Computed values

Pt$_{2}$Li (Fd$\bar{3}$m), r²SCAN geometry / r2SCAN + SOC + Boltzmann transport with a constant mean free path (remark: the same calculation in r2SCAN missed its lab check) / ordinary R$_{H}$ (295 K, B → 0): 1.67 ×10⁻¹⁰ m³/C
hafnium mononitride (HfN) (Fm-3m), silver-on-nitrogen substitution / DFT (r2SCAN) / Bader charge on Ag: -1.54 e / local magnetic moment on Ag: 0.0 μ_B / V$_{rel}$: 16.8 Å^3 / closest Ag-Hf contact: 2.49 Å
gaseous C3F3, name: trifluoropropargyl radical / r2SCAN-D4//ωB97X-D3(BJ) (remark: not checked against measurements) / vertical ionization energy: 9.18 eV / vertical electron affinity EA_v: 0.86 eV / anion VDE: 2.66 eV
NiPdAs (P-62m), r2SCAN structure / DFT (PBEsol) / product of bulk resistivity and electron mean free path for current along a, with constant mean free path: 12.6 ×10⁻¹⁶ Ω m² / product of bulk resistivity and electron mean free path for current along c, with constant mean free path: 12.6 ×10⁻¹⁶ Ω m² / ρλ product (constant mean free path, from the direction-averaged conductivity): 12.6 ×10⁻¹⁶ Ω m²
free-standing (101) slab of polar orthorhombic (Pca21) HfO$_{2}$ with 8 cation layers, c as the polar axis, uptake of 1 H$_{2}$O per surface plus transfer of 1 H⁺ from the positive to the negative surface, cell area 36 Å² / r2SCAN+rVV10 (remark: not checked against measurements) / eff. coordination no., cation layer 7 from the positive-polarization side: 6.9 / eff. coordination no., cation layer 8 from the positive-polarization side: 5.7
amorphous SiO$_{2}$ with 4.1 OH per 100 Å² of surface, trimethylaluminium adsorbed on a full inhibitor layer of bis(dimethylamino)dimethylsilane (bound by SiMe2(NMe2)2 + H* → SiC4H12N* + C2H7N; 2.1 per nm²), cell footprint 1.45 nm² / transition-state theory on HSE06-D3(BJ)//r2SCAN+rVV10 (remark: not checked against measurements; one patch of a glass that a learned potential made; the slab has a lower form; with estimated vibrations) / Arrhenius E$_{a}$ for molecular desorption at 250 °C: 1.18 eV / log10(k$_{des}$/s⁻¹) for molecular desorption at 150 °C: 4.8 / log10(k$_{des}$/s⁻¹) for molecular desorption at 250 °C: 7.5 / log10(k$_{des}$/s⁻¹) for molecular desorption at 350 °C: 9.3
N$_{2}$O* on Ir(111) / rev-vdW-DF2 (remark: this method missed its lab check on binding energies) / G$_{ads}$ (harmonic), 10 Pa, 200 °C: 0.60 eV / G$_{ads}$ (harmonic), 10 Pa, 300 °C: 0.84 eV / G$_{ads}$ (harmonic), 10 Pa, 400 °C: 1.08 eV
H_i in amorphous InGaZnO$_{4}$ with a low mass density of 5.53 g/cm³, structure 1, 168 atoms per cell / HISS + transition-state theory with r2SCAN prefactors (remark: a learned potential made the glass; the activation energy is too high, to judge by measurements; the highest saddle's energy is only estimated) / log10 of the effective defect diffusivity in cm²/s at 100 °C, Fermi level at the conduction band minimum, including trapping at charge -1: -16.8 / log10 of the effective defect diffusivity in cm²/s at 200 °C, Fermi level at the conduction band minimum, including trapping at charge -1: -13.4 / log10 of the effective defect diffusivity in cm²/s at 300 °C, Fermi level at the conduction band minimum, including trapping at charge -1: -11.3 / log10 of the effective defect diffusivity in cm²/s at 400 °C, Fermi level at the conduction band minimum, including trapping at charge -1: -9.8
acid hydrolysis of the Si–N bond of Si(OH)$_{2}$-NH in the Si(OH)$_{2}$NH(SiH$_{2}$NH)$_{3}$ ring (silicon nitride cluster model) with H$_{3}$O⁺ in aqueous solution, associative attack at 1 molar etchant, with 3 more water molecules included explicitly / r2SCAN-D4/SMD//B3LYP-D4 (remark: this method missed its lab check) / G$_{rel}$ of the reactant complex (RC) at 25 °C, with the infinitely separated reactants set to zero: 15.9 kJ mol⁻¹ / relative Gibbs energy of TS1 (Si-O formation, 25 °C, separated reactants taken as zero): 41.0 kJ mol⁻¹ / G$_{rel}$ of the 1st intermediate (adduct, T = 25 °C, referenced to separated reactants): 36.2 kJ mol⁻¹ / Gibbs free energy of the second intermediate (adduct) relative to the separated reactants at 25 °C: 38.9 kJ mol⁻¹ / ΔG(separated reactants → product complex) at 25 °C: -35.9 kJ mol⁻¹
an N dangling bond (backed by three Al) near the interface of Al2O3 on Al0.25Ga0.75N(0001), 1.3 Å into the Al0.25Ga0.75N from interface 2, the N face, (000-1), of Al0.25Ga0.75N against Al2O3, Fermi level at the VBM of Al0.25Ga0.75N, against H2 molecules / HISS (remark: one site in one model; not checked against measurements) / defect formation energy from the H-passivated site, charge state +1: 1.39 eV / defect formation energy from the H-passivated site, charge state 0: 2.58 eV / defect formation energy from the H-passivated site, charge state -1: 4.54 eV
NiSi (Pnma), Ag diffusion by exchange with a vacancy, Ni-substitutional, in a pair with V_Ni, axes chosen so that c > a > b, rich limits at Δμ$_{i}$ = 0 or zero vacancy formation energy, whichever is reached first, without other compounds / DFT (r2SCAN) (remark: this method missed its lab check; an upper bound; diffusion in real samples may be far faster) / Q with thermal equilibrium vacancies (Ni-rich limit): 4.47 eV / Q with thermal equilibrium vacancies (Si-rich limit): 3.52 eV
Hf-O bond-breaking step in the wet etch of HfF$_{3}$-OSi(OH)$_{3}$ (cluster model of Hf silicate) by aqueous H$_{2}$O$_{2}$ (O-O bond retained), microsolvated by 3 extra waters, 1 mol/L etchant, metal binds the entering ligand first / ωB97M-V/SMD//B3LYP-D4 (remark: this method missed its lab check; includes the metal's uptake of water; the metal may hold too few waters; forms with a further bridge, which can be much lower, were left out) / G$_{rel}$ of the reactant complex (RC) at 25 °C, with the infinitely separated reactants set to zero: -80.5 kJ mol⁻¹ / relative Gibbs energy of TS1 (Hf-O formation, 25 °C, separated reactants taken as zero): -55.8 kJ mol⁻¹ / free energy of intermediate 1 (bond not yet cleaved, new ligand other than water bound to the metal) at 25 °C with respect to the separated reactants: -69.1 kJ mol⁻¹ / free energy of the second transition state (2 hydrogen transfers) with respect to the isolated reactants at 25 °C: -28.5 kJ mol⁻¹ / relative Gibbs energy ΔG of INT2 (bond uncleaved, incoming non-water group bound to the metal, 25 °C, separated reactants as zero): -63.0 kJ mol⁻¹ / Gibbs free energy of TS3 (Hf-O bond cleavage) relative to the separated reactants at 25 °C: -20.2 kJ mol⁻¹
isolated system of one neutral xenon atom and one neutral rhenium atom, for the lowest-energy unrestricted determinant found / scalar-relativistic MP2 (remark: unlike r2SCAN's) / twice the total spin projection (2S_z) at 1.2 Å: 1 / twice the total spin projection (2S_z) at 1.4 Å: 1
amorphous InGaZnO_x (In/Ga/Zn molar ratio 2/1/2), Zn atom (bonded to 4 O; 2.98 Å from the defect) at interstitial H (charge -1; as H on metal; nearest metals Ga at 1.7 Å, Ga at 1.8 Å, In at 2.7 Å, Zn at 3.0 Å and Ga at 3.3 Å) / LAK on r2SCAN geometries (remark: such values missed their lab check; a learned potential made the glass; usually not the lowest form at this charge) / ⁶⁷Zn quadrupolar coupling constant C_Q: -30.3 MHz
0.25 ML O(hcp)/Ru(0001)-(2×2), surface Ru atom (bonded to O and 9 Ru, and to O of the adsorbate; 1.1 Å below the adsorbate-free surface's top heavy atom; one of 2 alike) beside intact adsorbed hexafluoroacetylacetone (enol), coverage 0.99 × 10¹⁴ cm⁻² / r2SCAN on r2SCAN+rVV10 geometries / Ru Bader charge (ground state): 0.39 e / Q$_{Bader}$ of Ru (final state, incl. core-hole charge): 0.06 e
amorphous InGaZnO_x (In/Ga/Zn molar ratio 5/1/3), metal with a share of the trapped electrons at interstitial H (charge -1; with two electrons trapped on metals) / r2SCAN ΔSCF (remark: not checked against measurements; a learned potential made the glass; most sites may ionize in a larger cell; most sites include a lasting rearrangement of the glass; most sites are probably less stable than at charge +1) / 1σ scatter in ΔE$_{B}$(Zn 2p) over 5 sites where the atom is Zn: 0.10 eV
unmodified molybdenum (110), ordered monolayer of the thiol C4H10S (R-SH → RS* + ½ H2, R = butyl), surface density 3.58 molecules per nm², 1 in each cell / optB88-vdW on rev-vdW-DF2 geometries (remark: not checked against measurements; noisy by about 0.05 eV) / surface work function prior to functionalisation: 4.86 eV
MoCl$_{5}$ adsorbate on hydroxylated rutile SnO$_{2}$(110) with surface densities of 4.7 nm⁻² terminal OH and 4.7 nm⁻² bridging OH, intact molecule, surface coverage 0.78 nm^-2 / r2SCAN+rVV10 / deformation energy of the substrate: 0.91 eV / adsorbate distortion energy: 0.69 eV / ΔE$_{int}$ of the deformed adsorbate and slab: -2.87 eV / nonlocal dispersion contribution to the adsorption energy: -0.53 eV / zero-point energy change upon adsorption (ΔZPE): 0.02 eV / highest adsorbate harmonic frequency: 400 cm⁻¹
gaseous CrBr, name: chromium monobromide / ωB97M-V//ωB97X-D3(BJ) (remark: a ground state's spin is unsure) / Cr 4s contribution to the orbital occupied by the extra electron at the optimized anion geometry: 54 % / Cr 3d contribution to the orbital occupied by the extra electron at the optimized anion geometry: 17 % / Br 4p contribution to the orbital occupied by the extra electron at the optimized anion geometry: 11 % / proportion of the additional electron's orbital in the relaxed negative ion not described by the free atoms' occupied shells: 17 % / root-mean-square radius of the excess electron's orbital at the optimized anion geometry: 2.4 Å
ZrO$_{2}$ in the tetragonal P42/nmc phase with 6.25% lanthanum and 6.25% tantalum substitution on the cation sublattice, zero pressure, one Zr$_{28}$La$_{2}$Ta$_{2}$O$_{64}$ SQS / HSE06 on r2SCAN+rVV10 geometries (remark: not checked against measurements) / calculated bandgap energy (counting any defect levels): 5.46 eV
Gd,Nb-codoped polar orthorhombic HfO$_{2}$ (Pca2₁) with 12.5% Gd and 12.5% Nb on the cation sites, unstressed, one Hf$_{24}$Gd$_{4}$Nb$_{4}$O$_{64}$ special quasi-random structure, single-domain, long axis labelled 1, positive 3 along the polarization relative to the fluorite parent phase / DFT (PBEsol) (remark: not checked against measurements) / d$_{33}$: -2.9 pm/V / d$_{31}$: -4.4 pm/V / d$_{32}$: -2.0 pm/V / d$_{15}$: -3.8 pm/V / d$_{24}$: 10.3 pm/V / d33,f piezo coefficient of a clamped thin film (c-axis direction): -4.85 pm/V
gaseous Al(SH)3 / PBE0-D3(BJ) / electric dipole moment: 0.02 D / ε$_{HOMO}$: -7.79 eV / calculated ε$_{LUMO}$ − ε$_{HOMO}$: 6.81 eV / E$_{ZPE}$: 74.9 kJ mol⁻¹ / standard-state entropy at 298 K: 357 J/(mol K) / strongest IR band position (harmonic): 544 cm⁻¹
Lu-doped tetragonal (P42/nmc) Hf$_{0.5}$Zr$_{0.5}$O$_{2}$ with Lu on 6.25% of cation sites and compensating vacancies on 1.56% of O sites, epitaxially strained to the (111) plane of the polar phase at -2% biaxial strain, in its own lowest-energy orientation, single Hf$_{15}$Zr$_{15}$Lu$_{2}$O$_{63}$ SQS / DFT-LDA (remark: not checked against measurements) / shortest axis of the pseudocubic unit cell: 5.012 Å / intermediate pseudocubic lattice parameter: 5.018 Å / maximum pseudocubic lattice parameter: 5.103 Å
substitutional N at the O site in amorphous In$_{2}$O$_{3}$, site: O, original bonds: In 2.12/2.15/2.17/2.47 Å, Fermi level: CBM, reference states: ½N$_{2}$ and ½O$_{2}$ / DFT (r2SCAN) (remark: a learned potential made the glass; not checked against measurements, and a related check on crystals missed; one site in one model; includes a lasting rearrangement of the glass) / defect formation energy, q = +1: 4.43 eV
amorphous Ga-Zn-O with Ga:Zn = 2:1, H atom (neighbours Ga at 1.62 Å (which has 3 O), Ga at 1.75 Å (4 O); nearest O at 2.53 and 2.58 Å) at an O vacancy holding one H (charge 0; as H on metal; the missing O was bonded to 2 Ga and 1 Zn; nearest metals Ga at 1.6 Å, Ga at 1.8 Å, Zn at 2.1 Å, Ga at 3.2 Å and Ga at 3.3 Å) / LAK on r2SCAN geometries (remark: a learned potential made the glass; this form is never the stable one in HSE06) / integrated s spin density within the atom's PAW sphere: 0.000 electrons
anatase TiO2 with 6 Zr for Ti in 8 formula units, one quasi-random cell, stress-free, space group P-1 / r2SCAN+rVV10 (remark: not checked against measurements) / average Ti bond length: 1.974 Å / shortest Ti–X bond (X = any bonded atom): 1.936 Å / effective coordination number (ECoN) of Ti: 5.9 / Δr$_{max}$(Ti) from the ideal site: 0.06 Å / average Zr bond length: 2.083 Å / shortest Zr–X bond (X = any bonded atom): 2.034 Å
bare GaAs(110), reaction MoO2Cl2 → MoO2Cl* + Cl* (dissociative adsorption), 1.35 nm² cell / transition-state theory on r2SCAN+rVV10 (remark: this method missed its lab check on barriers) / log10 k$_{ads}$→TS (k in s⁻¹) at 100 °C: 8.9 / log10 k$_{ads}$→TS (k in s⁻¹) at 200 °C: 9.6 / log10 k$_{ads}$→TS (k in s⁻¹) at 300 °C: 10.1 / log10 k$_{ads}$→TS (k in s⁻¹) at 400 °C: 10.4
Si(001)-(2×1) surface terminated with hydrogen except at the reaction site, band of the antisymmetric deformation of SiH3 bonded to Ge (2 modes per cell) at the reacting site after the step SiH4(g) → SiH3* + H* (at the two atoms of one dimer (bare Si and bare Ge)), cell covering 2.4 square nanometres / DFT (PBEsol) (remark: not checked against measurements; the product may have lower forms; rough, from few k-points) / in-plane infrared intensity I$_{x}$ + I$_{y}$ per cell: 130 km/mol
gaseous P(vinyl)3, name: trivinylphosphine / ωB97X-D3(BJ) / zero point energy (ZPE): 3.546 eV
wurtzite ZnO, (0001) film at +2% biaxial strain, uniform polarization reversal through the layered hexagonal structure / DFT-LDA (remark: not checked against measurements) / barrier height for polarization switching: 166.5 meV per formula unit
the reaction Ti(C2H5)CpCl2* + H* → TiCpCl2* + C2H6* on Al-terminated Al3Ti(110) / r2SCAN+rVV10//rev-vdW-DF2 (remark: this method puts whole depositions too far uphill; a bond is so stretched that an adsorbate may be little more than its pieces; may include the slab's own magnetism) / reaction energy with each species adsorbed separately: -1.39 eV
monoclinic ZrO2 (P21/c), Si on Zr's site next to interstitial O, in its lowest form at each charge / DFT (r2SCAN) (remark: the supercell may bias an open shell's anisotropy; not checked against measurements) / lowest principal value of the force dipole tensor at defect charge q = +1, Fermi level at the top of the valence band (positive when it dilates the crystal): -8.7 eV / middle of the three eigenvalues of the elastic dipole P, charge state q = +1, Fermi level pinned at the VBM, P > 0 for expansion: -4.1 eV / largest elastic dipole eigenvalue at charge +1, Fermi energy at the valence-band maximum (positive if the lattice expands): 9.9 eV